Simulation summary

1. Hf2V3Co [R-3m], (02-21) surface: RPA, on RPBE's structures CO adsorption energy E$_{ads}$ calculated within the random-phase approximation (RPA) -3.79 eV
2. hafnium copper germanide HfCuGe [No. 189], (10-11)-oriented surface, sites: 2: RPA, on RPBE's structures CO adsorption energy E$_{ads}$ calculated within the random-phase approximation (RPA) -2.02 eV